Calculated properties

We ran LAK on r2SCAN geometries on an In atom (bonded to 6 O; to 5 O without the defect; 3.20 Å from the defect) at an O vacancy holding two H (charge +2; as one H on metal and a hydroxyl; the missing O was bonded to 3 Zn; nearest metals Zn at 1.8 Å, Zn at 2.2 Å, Zn at 2.5 Å, Zn at 3.2 Å and In at 3.7 Å) in amorphous InGaZnO4 (cooled at 270 K/ps) (remark: such values missed their lab check, which had only other elements; a learned potential made the glass) and found that its nuclear quadrupole interaction constant C_Q(¹¹⁵In) is -187 MHz.